Simulation summary

Compound & Symmetry & System & Method & Remark & Ionization potential [eV] & experimental value \\
\hline
Ag2HgGeTe4 & I-42m & (100) surface, 9.5 Å film & DFT-PBEsol & - & 5.2 & - \\
NaHgPS₄ & I4̄, tetragonal & (100) slab, 12.7 Å thick layer & hybrid DFT (HSE06) & doubtful: the cells may differ in a second way, such as a distortion that only some of them made, so their differences needn't come from the stated change & 6.3 & - \\
Fr2NaFeCl6 & Fm-3m & (110) surface, 11.0 Å film & hybrid DFT (HSE06) & - & 7.4 & - \\
CsNa₂Bi & Fm3̄m, cubic & (110) slab, 11.5 Å thick layer & r²SCAN+D3(BJ) & - & 2.4 & - \\
Tl₂PtCl₄Br₂ & I4/mmm, tetragonal & (101) slab, 22.8 Å thick layer & DFT (r2SCAN) & - & 6.9 & - \\
BaCaCdAsBi & Cmc2₁, orthorhombic & (110) slab, 8.9 Å thick layer & hybrid DFT (HSE06) & - & 3.5 & - \\
Na₄TlI₅ & Immm, orthorhombic & (010) slab, 13.2 Å thick layer & DFT (r2SCAN) & - & 5.8 & - \\
NbMoS₃Se & Cm, monoclinic & ultrathin sheet, 1 ML & rVV10 & - & 5.9 & - \\
Sc₂S₃ & R3̄c, rhombohedral & (101̄0) slab, 5.5 Å thick layer & hybrid DFT (HSE06) & - & 7.4 & - \\
TlAt & Fm3̄m, cubic & (001) slab, 10.5 Å thick layer & r²SCAN+rVV10+SOC & - & 4.7 & - \\
Ag₂GeSSe₂ & Cmc2₁, orthorhombic & (100) slab, 6.1 Å thick layer & DFT-PBEsol & - & 5.4 & - \\
WMo₂Se₃Te₃ & - & Te_Se (q = 0) (next to 3 Mo) in a sheet, cell size N_atoms = 27 & hybrid DFT (HSE06) & doubtful & 5.2 & - \\
CdTe & P4₂/mnm, tetragonal & (100) slab, 11.9 Å thick layer & hybrid DFT (HSE06) & - & 5.9 & CdTe (F-43m): ionisation energy 5.9 eV (sum of gap and electron affinity) \\
ThNiPb & F-43m & (110) surface, 9.3 Å film & r²SCAN+rVV10 & - & 3.6 & - \\
Cs₂AgCuO₄ & Amm2, orthorhombic & (010) slab, 5.2 Å thick layer & hybrid DFT (HSE06) & - & 4.2 & - \\
ordered Cd₀.₂₅Zn₀.₇₅Se₀.₅Te₀.₅ & P3m1, trigonal & (112̄0) slab, 6.3 Å thick layer & DFT-PBEsol & - & 5.6 & - \\
YBiSe & P4/nmm, tetragonal & (100) slab, 4.2 Å thick layer & hybrid DFT (HSE06) & - & 5.1 & - \\
La₂PbI₂ & P3̄m1, trigonal & ultrathin sheet, N = 3 layers & r²SCAN+rVV10 & - & 4.5 & - \\
BaPbF₆ & R3̄, rhombohedral & (112̄0) slab, 3.7 Å thick layer & mBEEF & - & 9.7 & - \\
RuSe₂ & C2/m, monoclinic & ultrathin sheet, 1 ML & HSE06+D3(BJ) & doubtful: this k-mesh is coarse for a metal & 5.6 & - \\
Mg2Pb2Se3Te & P1 & (010) surface, 10.4 Å film & HISS+SOC & doubtful: the cell's symmetry or starting geometry may have kept it from a lower structure & 5.3 & - \\
Na₂PdCl₆ & R3̄, rhombohedral & ultrathin sheet, N = 3 layers & rVV10 & - & 7.8 & - \\
LiLuSTe & P3m1, trigonal & (112̄0) slab, 6.1 Å thick layer & r²SCAN+D3(BJ)+SOC & - & 5.1 & - \\
RbLiGeF₆ & P312, trigonal & (112̄0) slab, 10.4 Å thick layer & OFR2 & - & 6.6 & - \\